Relaxed structures from a DFT study of an O vacancy near the interface of orthorhombic Hf0.5Zr0.5O2(100) on amorphous Al2O3

They can include metastable forms and reference structures, such as a clean host or a free molecule. Learned potentials proposed many of the starting structures, and made any amorphous part.

A reaction's end (Al54HHf25O180Zr25, charge +1), relaxed in r2SCAN:
285
Lattice="11.3069 0 0 0.0483 11.343 0 0 0 24.4208" pbc="T T T"
O 6.152 1.595 0.023
O 1.38 3.435 0.143
O 7.101 3.982 0.1
O 3.638 8.193 0.122
O 7.569 8.659 0.084
O 4.681 4.48 0.225
O 8.63 6.115 0.16
O 8.906 2.166 0.447
O 10.088 10.086 0.385
O 1.9 11.02 0.407
O 11.124 6.447 0.511
Zr 6.426 11.131 0.957
Zr 1.905 1.714 1.147
Zr 4.15 6.39 1.065
Zr 8.878 4.27 1.165
Zr 11.093 8.311 1.232
Hf 1.083 5.084 1.42
Hf 9.866 0.621 1.549
Hf 5.543 3.055 1.464
Hf 7.557 7.218 1.512
Hf 3.241 9.725 1.466
O 3.796 1.818 1.781
O 8.159 10.94 1.935
O 10.668 4.012 2.05
O 1.533 8.618 2.068
O 5.933 6.184 2.248
O 5.068 10.251 2.322
O 9.442 7.928 2.425
O 0.421 1.125 2.477
O 2.801 5.645 2.536
O 7.316 3.417 2.577
O 6.076 1.223 2.682
O 3.867 8.011 2.743
O 1.647 3.389 2.766
O 8.38 5.678 2.793
O 10.556 10.297 2.861
O 0.376 6.407 3.089
O 7.083 8.572 3.083
O 2.64 10.949 3.101
O 9.39 1.771 3.195
O 4.876 3.942 3.207
Zr 4.345 0.648 3.71
Zr 8.807 9.658 3.729
Zr 11.153 2.889 3.786
Zr 2.116 7.433 3.803
Zr 6.603 5.127 3.875
Hf 7.561 1.853 4.088
Hf 3.077 4.092 4.123
Hf 9.891 6.372 4.09
Hf 5.34 8.618 4.1
Hf 0.806 10.895 4.099
O 3.18 2.022 4.609
O 10.007 4.336 4.649
O 0.942 8.861 4.645
O 7.724 11.127 4.61
O 5.449 6.615 4.711
O 0.149 1.275 5.122
O 2.411 5.827 5.137
O 9.216 8.097 5.096
O 4.705 10.378 5.064
O 6.935 3.534 5.2
O 5.8 1.304 5.361
O 1.316 3.55 5.4
O 8.102 5.832 5.383
O 3.558 8.121 5.392
O 10.369 10.368 5.436
O 8.849 2.023 5.821
O 4.346 4.288 5.838
O 11.132 6.564 5.813
O 6.637 8.848 5.798
O 2.102 11.082 5.822
Zr 1.954 1.786 6.415
Zr 8.752 4.085 6.43
Zr 4.228 6.362 6.434
Zr 11.009 8.632 6.421
Zr 6.51 10.903 6.389
Hf 9.98 0.612 6.732
Hf 0.968 5.141 6.737
Hf 7.77 7.419 6.728
Hf 3.257 9.694 6.746
Hf 5.499 2.873 6.756
O 3.79 1.708 7.29
O 10.591 3.977 7.296
O 6.088 6.253 7.256
O 1.543 8.582 7.296
O 8.318 10.815 7.302
O 0.461 1.102 7.736
O 2.738 5.652 7.727
O 7.271 3.405 7.778
O 9.529 7.946 7.772
O 5.05 10.2 7.781
O 6.153 1.149 8.034
O 8.46 5.67 7.997
O 3.905 7.952 8.014
O 10.651 10.201 8.04
O 1.617 3.385 8.057
O 9.405 1.76 8.484
O 4.9 3.975 8.49
O 0.381 6.288 8.454
O 7.165 8.509 8.455
O 2.689 10.802 8.5
Zr 6.631 5.158 9.032
Zr 2.128 7.382 9.031
Zr 4.396 0.577 9.055
Zr 11.114 2.859 9.067
Zr 8.848 9.712 9.098
Hf 0.83 10.817 9.308
Hf 7.611 1.855 9.429
Hf 3.103 4.004 9.379
Hf 9.893 6.391 9.368
Hf 5.391 8.573 9.418
O 5.374 6.536 9.835
O 3.194 1.962 9.934
O 0.935 8.808 9.92
O 10.065 4.364 9.993
O 7.716 11.175 9.971
O 0.198 1.188 10.315
O 2.441 5.727 10.26
O 7.006 3.584 10.374
O 9.309 8.114 10.428
O 4.747 10.327 10.513
O 8.066 5.891 10.558
O 10.308 10.438 10.643
O 5.74 1.347 10.716
O 1.312 3.476 10.733
O 3.528 8.06 10.681
O 6.798 8.895 11.009
O 8.893 2.019 11.169
O 4.362 4.232 11.221
O 11.129 6.606 11.19
O 2.112 10.91 11.198
Zr 1.885 1.551 11.549
Zr 8.631 4.169 11.673
Zr 4.111 6.274 11.659
Zr 11.07 8.761 11.666
Zr 6.523 10.866 11.713
Hf 0.815 5.056 11.905
Hf 7.893 7.426 11.978
Hf 3.399 9.543 12.128
Hf 10.012 0.618 12.187
Hf 5.349 2.745 12.214
O 5.917 6.848 12.351
O 10.461 4.122 12.662
O 8.448 10.685 12.718
O 3.437 1.981 12.765
O 2.362 5.935 12.753
O 1.517 8.543 12.802
O 0.393 1.639 12.951
O 7.103 3.404 12.981
O 8.334 5.723 13.117
O 9.689 8.094 13.15
O 11.121 10.364 13.13
O 6.122 0.929 13.218
O 5.214 9.803 13.195
O 3.824 7.718 13.458
O 7.398 8.269 13.847
O 9.424 1.981 13.918
O 1.373 3.88 13.914
Al 5.638 7.812 13.907
O 2.876 10.461 13.909
Al 10.969 2.983 13.957
O 4.425 3.831 14.118
Al 2.115 7.173 14.067
Al 8.685 9.52 14.098
Al 2.909 2.923 14.182
Al 1.207 9.931 14.207
Al 7.916 2.741 14.378
O 0.323 6.38 14.48
Al 6.41 0.343 14.848
Al 7.69 5.762 14.76
O 5.94 6.104 14.806
Al 10.194 7.368 14.762
Al 4.223 9.96 15.014
Al 4.491 5.185 15.207
O 1.586 8.44 15.304
O 7.794 10.57 15.282
O 8.085 4.159 15.428
Al 0.973 4.966 15.412
O 2.768 5.825 15.375
O 10.043 9.067 15.425
O 6.987 1.83 15.509
O 5.287 8.543 15.505
O 2.377 2.127 15.556
O 10.807 3.881 15.592
O 0.782 10.994 15.648
O 8.933 6.612 15.756
O 5.072 11.336 15.81
Al 1.676 0.924 16.498
O 3.254 9.939 16.537
Al 11.03 9.977 16.605
Al 9.369 4.019 16.656
O 4.459 4.888 16.959
Al 6.129 8.163 17.01
Al 2.221 8.648 16.963
Al 8.226 10.32 16.979
Al 7.325 2.001 17.2
O 1.168 5.229 17.233
O 9.078 2.352 17.253
O 6.648 6.471 17.447
O 7.867 8.645 17.351
Al 2.928 5.662 17.465
O 9.832 10.926 17.465
Al 4.348 11.024 17.491
O 0.493 1.431 17.736
Al 8.56 6.894 17.688
O 7.323 0.313 17.782
O 3.094 7.382 17.783
O 0.728 9.177 17.828
O 2.791 0.64 17.85
O 6.446 3.219 17.942
Al 5.945 4.862 17.926
O 5.361 9.445 17.943
O 8.971 5.084 18.005
Al 10.137 1.247 18.143
O 10.335 7.149 18.273
Al 0.217 5.844 18.609
O 5.06 0.366 18.986
Al 1.647 1.079 19.167
O 3.107 5.345 19.297
Al 0.051 8.339 19.315
Al 6.864 0.119 19.484
O 1.208 6.99 19.512
Al 4.959 9.199 19.604
O 5.861 4.944 19.697
O 7.978 6.823 19.73
O 10.163 2.055 19.759
O 1.669 2.831 19.757
O 10.841 4.703 19.773
Al 3.044 7.228 19.764
O 3.196 9.191 19.827
O 4.984 7.475 19.887
Al 9.034 5.121 19.958
O 0.528 11.194 19.984
O 8.681 0.125 20.127
O 9.835 8.914 20.137
Al 3.031 3.893 20.249
O 8.119 3.675 20.318
Al 4.414 1.114 20.428
O 6.751 1.621 20.428
O 4.435 2.86 20.379
Al 0.057 3.159 20.397
Al 6.309 6.465 20.354
O 6.29 10.07 20.395
O 2.774 0.529 20.494
Al 6.276 3.386 20.5
Al 8.568 1.939 20.65
Al 10.231 10.611 20.658
Al 2.059 10.244 20.755
O 0.831 8.945 20.986
Al 8.917 7.703 21.132
O 9.318 5.991 21.565
O 3.045 7.166 21.815
O 2.508 4.304 21.943
O 7.733 8.729 22.015
O 4.984 0.407 22.115
O 0.219 2.737 22.113
O 6.434 6.242 22.092
Al 6.424 10.182 22.129
O 6.27 3.493 22.325
O 8.768 2.056 22.399
Al 0.281 8.114 22.416
O 2.834 10.087 22.405
O 10.3 10.584 22.415
O 0.464 6.354 22.451
H 5.415 1.122 22.624
O 5.322 8.875 22.6
Al 2.126 5.904 22.655
Al 3.614 8.54 22.808
Al 1.8 2.974 22.903
O 9.864 8 22.886
Al 6.618 7.744 23.134
Al 10.059 5.991 23.286
O 2.743 1.615 23.415
Al 10.205 2.467 23.404
Al 6.048 4.963 23.418
Al 8.876 9.586 23.419
O 7.45 10.878 23.392
Al 3.49 0.007 23.487
Al 7.403 2.513 23.482
O 10.022 4.214 23.771
O 0.816 8.951 23.839
Al 0.235 10.689 23.805
O 11.14 1.109 24.257
O 2.419 5.86 24.387
O 5.927 6.67 24.352

A reaction's end (Al54HHf25O180Zr25, charge +1), relaxed in r2SCAN:
285
Lattice="11.3069 0 0 0.0483 11.343 0 0 0 24.4208" pbc="T T T"
O 7.108 3.93 0.015
O 6.177 1.553 0.066
O 1.381 3.457 0.138
O 3.643 8.249 0.108
O 7.515 8.749 0.142
O 4.708 4.506 0.246
O 8.603 6.137 0.15
O 10.083 10.111 0.378
O 9.032 2.187 0.53
O 11.118 6.468 0.52
O 1.846 11.021 0.485
Zr 6.543 11.068 0.961
Zr 1.91 1.713 1.118
Zr 8.869 4.257 1.136
Zr 4.151 6.415 1.064
Zr 11.072 8.337 1.223
Hf 5.554 3.024 1.443
Hf 1.08 5.099 1.423
Hf 3.138 9.727 1.448
Hf 7.551 7.234 1.513
Hf 9.925 0.646 1.552
O 3.799 1.79 1.75
O 8.205 10.988 1.964
O 10.659 4.059 2.073
O 1.528 8.592 2.071
O 5.028 10.281 2.167
O 5.923 6.234 2.269
O 9.434 7.93 2.421
O 0.449 1.139 2.489
O 7.315 3.412 2.547
O 2.811 5.654 2.532
O 6.09 1.202 2.7
O 3.852 8.033 2.746
O 1.653 3.399 2.753
O 8.367 5.678 2.788
O 10.59 10.272 2.861
O 0.383 6.401 3.108
O 7.082 8.627 3.072
O 2.644 10.908 3.127
O 9.417 1.767 3.226
O 4.884 3.932 3.191
Zr 4.353 0.627 3.689
Zr 8.84 9.652 3.749
Zr 11.164 2.896 3.784
Zr 2.121 7.42 3.82
Zr 6.607 5.106 3.86
Hf 7.574 1.835 4.082
Hf 3.088 4.08 4.112
Hf 9.892 6.348 4.083
Hf 5.352 8.564 4.1
Hf 0.814 10.892 4.116
O 3.188 2.005 4.591
O 7.748 11.12 4.619
O 10.009 4.328 4.662
O 5.453 6.589 4.724
O 0.957 8.857 4.658
O 4.733 10.346 5.013
O 0.153 1.271 5.132
O 2.419 5.811 5.138
O 9.225 8.08 5.092
O 6.941 3.517 5.187
O 5.803 1.283 5.365
O 1.325 3.54 5.396
O 8.098 5.818 5.382
O 3.567 8.099 5.406
O 10.371 10.356 5.437
O 8.845 2.012 5.837
O 4.35 4.268 5.836
O 11.137 6.553 5.815
O 6.648 8.827 5.797
O 2.116 11.076 5.83
Zr 1.958 1.78 6.413
Zr 8.752 4.072 6.432
Zr 4.229 6.338 6.447
Zr 11.013 8.617 6.425
Zr 6.516 10.884 6.38
Hf 9.982 0.606 6.737
Hf 0.968 5.128 6.738
Hf 7.774 7.401 6.731
Hf 3.256 9.675 6.746
Hf 5.503 2.853 6.751
O 3.792 1.699 7.289
O 10.593 3.965 7.299
O 6.091 6.242 7.263
O 1.546 8.569 7.3
O 8.32 10.804 7.303
O 0.467 1.092 7.74
O 2.735 5.638 7.73
O 7.268 3.394 7.777
O 9.53 7.934 7.773
O 5.046 10.19 7.762
O 6.154 1.135 8.037
O 8.462 5.655 8.001
O 3.906 7.938 8.021
O 10.654 10.19 8.04
O 1.619 3.374 8.057
O 9.408 1.749 8.49
O 4.9 3.966 8.487
O 0.381 6.277 8.455
O 7.166 8.501 8.455
O 2.691 10.785 8.501
Zr 6.631 5.145 9.035
Zr 2.127 7.372 9.036
Zr 4.394 0.564 9.052
Zr 11.117 2.85 9.07
Zr 8.847 9.704 9.098
Hf 0.831 10.811 9.309
Hf 7.61 1.844 9.43
Hf 3.105 3.993 9.38
Hf 9.894 6.381 9.37
Hf 5.394 8.56 9.417
O 5.375 6.525 9.837
O 3.193 1.95 9.935
O 0.935 8.801 9.92
O 10.069 4.355 9.998
O 7.717 11.168 9.973
O 0.196 1.18 10.32
O 2.441 5.716 10.261
O 7.006 3.573 10.377
O 9.31 8.105 10.428
O 4.748 10.315 10.504
O 8.067 5.882 10.561
O 10.307 10.432 10.642
O 5.738 1.337 10.72
O 1.313 3.467 10.736
O 3.526 8.049 10.68
O 6.801 8.89 11.008
O 8.892 2.014 11.173
O 4.363 4.223 11.221
O 11.131 6.6 11.191
O 2.112 10.904 11.195
Zr 1.885 1.544 11.554
Zr 8.63 4.162 11.677
Zr 4.11 6.265 11.66
Zr 11.069 8.756 11.665
Zr 6.522 10.86 11.715
Hf 0.814 5.048 11.906
Hf 7.893 7.42 11.978
Hf 3.395 9.534 12.122
Hf 10.011 0.614 12.186
Hf 5.349 2.738 12.217
O 5.916 6.846 12.347
O 10.461 4.119 12.667
O 8.448 10.681 12.714
O 3.436 1.975 12.769
O 2.36 5.926 12.755
O 1.515 8.538 12.799
O 0.389 1.636 12.954
O 7.1 3.402 12.986
O 8.333 5.719 13.119
O 9.687 8.092 13.149
O 11.121 10.362 13.128
O 6.125 0.926 13.224
O 5.208 9.799 13.184
O 3.821 7.711 13.45
O 7.395 8.269 13.846
O 9.417 1.982 13.926
O 1.372 3.871 13.927
Al 5.633 7.815 13.898
O 2.873 10.46 13.901
Al 10.966 2.979 13.964
O 4.421 3.828 14.119
Al 2.112 7.172 14.064
Al 8.681 9.521 14.096
Al 2.909 2.913 14.191
Al 1.205 9.934 14.207
Al 7.911 2.747 14.388
O 0.321 6.38 14.478
Al 7.687 5.769 14.762
O 5.936 6.107 14.8
Al 10.196 7.372 14.761
Al 6.408 0.355 14.858
Al 4.218 9.969 15.009
Al 4.486 5.189 15.199
O 1.581 8.442 15.3
O 7.793 10.581 15.277
O 8.076 4.166 15.438
Al 0.969 4.968 15.413
O 2.766 5.829 15.373
O 10.04 9.073 15.422
O 6.972 1.847 15.524
O 5.275 8.548 15.492
O 2.392 2.108 15.566
O 10.801 3.885 15.597
O 0.78 10.999 15.648
O 8.934 6.617 15.753
O 5.068 11.34 15.812
Al 1.683 0.915 16.514
O 3.235 9.96 16.527
Al 11.023 9.987 16.602
Al 9.366 4.028 16.662
O 4.46 4.893 16.951
Al 6.127 8.168 16.993
Al 2.214 8.658 16.957
Al 8.222 10.329 16.973
Al 7.319 2.015 17.217
O 1.168 5.238 17.231
O 9.072 2.362 17.263
O 7.864 8.654 17.338
O 6.652 6.481 17.425
Al 2.93 5.673 17.46
O 9.827 10.937 17.462
Al 4.345 11.015 17.493
O 0.494 1.433 17.745
Al 8.557 6.906 17.68
O 7.314 0.32 17.775
O 3.095 7.396 17.772
O 0.722 9.189 17.826
O 2.798 0.645 17.878
Al 5.947 4.882 17.914
O 5.346 9.435 17.917
O 6.442 3.228 17.988
O 8.959 5.097 18.005
Al 10.134 1.255 18.154
O 10.331 7.161 18.268
Al 0.221 5.861 18.605
O 5.06 0.289 19.016
Al 1.652 1.109 19.185
O 3.106 5.363 19.29
Al 0.041 8.348 19.312
Al 6.895 0.105 19.483
O 1.213 7.01 19.502
Al 4.981 9.251 19.596
O 5.848 4.987 19.677
O 7.969 6.841 19.727
Al 3.055 7.255 19.747
O 10.159 2.088 19.758
O 1.654 2.857 19.761
O 10.832 4.735 19.771
O 3.204 9.226 19.825
O 4.977 7.516 19.884
Al 9.024 5.149 19.958
O 0.533 11.21 19.984
O 8.71 0.154 20.112
O 9.828 8.925 20.139
Al 3.034 3.904 20.236
O 4.428 2.855 20.292
O 8.11 3.703 20.324
Al 4.457 1.106 20.44
O 6.766 1.637 20.382
Al 0.044 3.194 20.396
Al 6.254 3.4 20.41
Al 6.295 6.499 20.353
O 6.402 10.011 20.361
O 2.77 0.568 20.543
Al 8.567 1.966 20.649
Al 2.042 10.256 20.733
Al 10.237 10.619 20.657
O 0.821 8.954 20.98
Al 8.898 7.72 21.133
O 9.313 6.018 21.566
O 3.043 7.188 21.808
O 2.499 4.321 21.931
O 5.005 0.321 21.984
O 0.171 2.767 22.109
O 6.404 6.296 22.094
O 7.745 8.728 22.056
Al 6.342 10.319 22.098
O 6.167 3.554 22.246
O 8.693 2.074 22.424
Al 0.277 8.129 22.419
O 2.777 10.103 22.411
O 10.302 10.591 22.411
O 0.464 6.37 22.453
Al 2.127 5.923 22.649
O 5.304 8.957 22.626
Al 3.598 8.566 22.787
Al 1.75 3.012 22.887
O 9.872 8.012 22.922
Al 3.582 0.186 23.035
Al 6.594 7.811 23.137
Al 7.187 2.491 23.315
Al 10.049 6.017 23.288
O 2.711 1.646 23.371
Al 10.153 2.48 23.425
Al 6.046 4.999 23.401
Al 8.863 9.608 23.396
O 7.452 10.899 23.37
O 10.022 4.241 23.767
O 0.825 8.963 23.842
Al 0.246 10.702 23.802
O 11.171 1.121 24.223
O 2.429 5.89 24.383
O 5.93 6.708 24.357
H 4.371 10.856 24.377

A reaction's end (Al54HHf25O180Zr25, charge +1), relaxed in r2SCAN:
285
Lattice="11.3069 0 0 0.0483 11.343 0 0 0 24.4208" pbc="T T T"
O 7.083 3.918 0.071
O 3.651 8.249 0.092
O 7.507 8.721 0.139
O 1.407 3.415 0.157
O 4.689 4.5 0.232
O 8.603 6.107 0.157
O 8.857 2.118 0.449
O 10.05 10.098 0.386
O 1.811 11.004 0.416
O 11.12 6.447 0.513
Zr 6.5 11.06 1.018
Zr 1.921 1.673 1.137
Zr 4.149 6.42 1.056
Zr 8.86 4.248 1.15
Zr 11.096 8.324 1.22
Hf 1.085 5.077 1.414
Hf 3.227 9.771 1.415
Hf 5.544 3.085 1.482
Hf 7.554 7.221 1.516
Hf 9.88 0.64 1.558
O 3.81 1.832 1.788
O 10.659 4.007 2.037
O 1.554 8.615 2.04
O 8.217 10.925 2.002
O 5.938 6.175 2.241
O 5.081 10.232 2.3
O 9.45 7.929 2.421
O 0.428 1.138 2.478
O 2.814 5.646 2.524
O 6.111 1.21 2.646
O 7.317 3.422 2.577
O 3.873 8.026 2.716
O 1.646 3.4 2.772
O 8.386 5.675 2.791
O 10.596 10.281 2.85
O 0.388 6.401 3.086
O 7.097 8.575 3.093
O 2.654 10.969 3.07
O 9.399 1.782 3.199
O 4.883 3.94 3.212
Zr 4.363 0.656 3.702
Zr 8.843 9.659 3.74
Zr 11.163 2.896 3.786
Zr 2.128 7.437 3.786
Zr 6.617 5.134 3.883
Hf 7.575 1.85 4.096
Hf 3.076 4.097 4.122
Hf 9.9 6.368 4.082
Hf 5.344 8.617 4.09
Hf 0.822 10.898 4.095
O 3.191 2.017 4.6
O 10.016 4.338 4.649
O 0.957 8.862 4.634
O 7.737 11.127 4.62
O 5.45 6.614 4.702
O 4.714 10.381 5.044
O 0.155 1.275 5.118
O 2.417 5.831 5.128
O 9.227 8.088 5.097
O 6.944 3.534 5.197
O 5.806 1.306 5.347
O 1.329 3.548 5.403
O 8.107 5.831 5.381
O 3.567 8.123 5.381
O 10.376 10.365 5.425
O 8.856 2.022 5.821
O 4.352 4.286 5.835
O 11.141 6.562 5.809
O 6.637 8.845 5.798
O 2.115 11.08 5.812
Zr 1.961 1.783 6.415
Zr 8.758 4.086 6.433
Zr 4.232 6.362 6.43
Zr 11.017 8.626 6.418
Zr 6.516 10.899 6.385
Hf 9.985 0.608 6.732
Hf 0.973 5.14 6.737
Hf 7.774 7.418 6.729
Hf 3.262 9.689 6.743
Hf 5.502 2.872 6.756
O 3.797 1.706 7.286
O 10.596 3.974 7.296
O 6.093 6.246 7.25
O 1.55 8.577 7.29
O 8.323 10.81 7.299
O 0.467 1.098 7.73
O 2.742 5.65 7.719
O 7.275 3.402 7.773
O 9.535 7.943 7.769
O 5.052 10.198 7.772
O 6.158 1.145 8.03
O 8.464 5.666 7.997
O 3.911 7.948 8.007
O 10.657 10.198 8.031
O 1.623 3.38 8.059
O 9.409 1.754 8.482
O 4.904 3.969 8.489
O 0.385 6.283 8.452
O 7.168 8.505 8.453
O 2.692 10.799 8.492
Zr 6.636 5.151 9.033
Zr 2.133 7.375 9.03
Zr 4.402 0.569 9.056
Zr 11.119 2.854 9.069
Zr 8.853 9.707 9.098
Hf 0.835 10.808 9.307
Hf 7.614 1.846 9.432
Hf 3.108 3.993 9.383
Hf 9.898 6.384 9.371
Hf 5.395 8.566 9.418
O 5.377 6.528 9.832
O 3.197 1.952 9.935
O 0.934 8.799 9.913
O 10.072 4.356 9.998
O 7.713 11.165 9.969
O 0.201 1.18 10.309
O 2.447 5.719 10.253
O 7.015 3.578 10.369
O 9.307 8.106 10.424
O 4.748 10.32 10.506
O 8.07 5.881 10.56
O 10.308 10.431 10.636
O 5.741 1.342 10.722
O 1.314 3.467 10.736
O 3.529 8.053 10.675
O 6.794 8.884 11.009
O 8.894 2.01 11.169
O 4.363 4.218 11.227
O 11.129 6.595 11.19
O 2.113 10.9 11.192
Zr 1.884 1.539 11.55
Zr 8.628 4.159 11.678
Zr 4.107 6.264 11.657
Zr 11.067 8.751 11.663
Zr 6.519 10.856 11.719
Hf 0.805 5.04 11.913
Hf 7.887 7.415 11.98
Hf 3.396 9.53 12.13
Hf 10.009 0.607 12.19
Hf 5.34 2.73 12.234
O 5.913 6.832 12.351
O 10.454 4.106 12.673
O 2.357 5.922 12.748
O 8.446 10.677 12.713
O 3.427 1.965 12.777
O 1.513 8.53 12.797
O 0.392 1.629 12.949
O 7.101 3.389 12.991
O 8.327 5.708 13.124
O 9.678 8.081 13.135
O 11.121 10.354 13.118
O 6.109 0.918 13.226
O 5.205 9.794 13.187
O 3.82 7.701 13.446
O 7.385 8.264 13.839
O 9.425 1.96 13.922
O 1.366 3.874 13.915
Al 5.63 7.799 13.908
O 2.869 10.447 13.909
Al 10.97 2.965 13.969
O 4.413 3.805 14.136
Al 2.11 7.16 14.063
Al 8.671 9.511 14.095
Al 2.891 2.901 14.198
Al 1.199 9.922 14.207
Al 7.923 2.728 14.386
O 0.311 6.365 14.476
Al 10.181 7.355 14.749
Al 7.69 5.731 14.774
O 5.938 6.083 14.807
Al 6.391 0.342 14.862
Al 4.205 9.959 15.03
Al 4.48 5.174 15.208
O 1.584 8.429 15.296
O 7.767 10.557 15.27
O 8.109 4.134 15.45
Al 0.963 4.957 15.418
O 2.761 5.823 15.37
O 10.037 9.055 15.399
O 6.984 1.827 15.515
O 5.26 8.53 15.504
O 2.323 2.116 15.566
O 10.812 3.849 15.613
O 0.764 10.985 15.64
O 8.919 6.613 15.748
O 5.049 11.339 15.821
Al 1.628 0.916 16.523
O 3.224 9.954 16.547
Al 10.998 9.978 16.591
Al 9.385 3.959 16.7
O 4.441 4.888 16.96
Al 6.102 8.147 17.017
Al 2.2 8.652 16.956
Al 8.182 10.306 16.97
Al 7.311 1.994 17.212
O 1.163 5.247 17.233
O 9.06 2.311 17.339
O 7.841 8.628 17.336
O 6.642 6.454 17.444
O 9.785 10.894 17.439
Al 2.922 5.68 17.469
Al 4.324 11.021 17.513
O 7.237 0.291 17.746
Al 8.555 6.887 17.667
O 0.43 1.378 17.767
O 3.098 7.404 17.778
O 0.71 9.191 17.818
O 2.778 0.667 17.866
O 6.424 3.216 17.948
Al 5.925 4.86 17.927
O 5.337 9.438 17.932
O 9.001 5.084 18.006
Al 10.075 1.159 18.29
O 10.324 7.168 18.267
Al 0.219 5.874 18.606
O 5.008 0.255 19.09
Al 1.619 1.122 19.17
O 3.112 5.372 19.298
Al 11.333 8.355 19.302
Al 6.868 0.129 19.465
O 1.217 7.032 19.493
Al 5.008 9.273 19.624
O 1.684 2.881 19.733
O 5.821 4.951 19.696
O 7.973 6.821 19.734
O 10.219 2.167 19.806
O 10.863 4.776 19.813
Al 3.066 7.262 19.754
O 8.82 0.227 19.918
O 4.999 7.521 19.875
O 3.226 9.229 19.899
Al 9.045 5.16 19.963
O 0.492 11.197 19.961
O 9.804 8.921 20.141
Al 3.071 3.903 20.233
O 6.84 1.646 20.349
O 8.107 3.739 20.32
Al 6.295 6.472 20.346
O 4.44 2.818 20.355
Al 0.11 3.243 20.435
O 6.461 10.028 20.371
O 2.692 0.567 20.536
Al 4.367 1.064 20.518
Al 6.265 3.377 20.46
Al 8.609 2.024 20.61
Al 10.226 10.607 20.648
Al 2.009 10.273 20.723
O 0.793 8.965 20.977
Al 8.893 7.712 21.142
O 9.313 6.013 21.584
O 3.054 7.173 21.802
O 2.545 4.317 21.936
O 5.072 0.348 22.011
O 0.277 2.757 22.142
O 6.414 6.266 22.09
O 7.753 8.731 22.071
Al 6.352 10.31 22.118
O 6.24 3.511 22.289
O 8.751 2.065 22.377
O 0.47 6.358 22.449
Al 0.268 8.114 22.41
O 2.748 10.044 22.416
O 10.244 10.604 22.405
Al 2.134 5.913 22.642
O 5.324 8.911 22.552
Al 3.646 8.538 22.773
Al 1.875 2.985 22.921
O 9.869 8 22.929
Al 6.599 7.785 23.125
H 2.482 10.515 23.235
Al 10.052 6.003 23.296
Al 7.306 2.46 23.397
Al 10.193 2.471 23.383
Al 6.053 4.971 23.402
Al 8.84 9.592 23.417
O 7.446 10.912 23.413
O 2.944 1.71 23.464
Al 4.389 0.686 23.63
O 10.012 4.209 23.773
O 0.787 8.976 23.823
Al 0.158 10.704 23.809
O 11.126 1.129 24.244
O 5.924 6.694 24.347
O 5.959 1.566 24.368
O 2.425 5.879 24.379
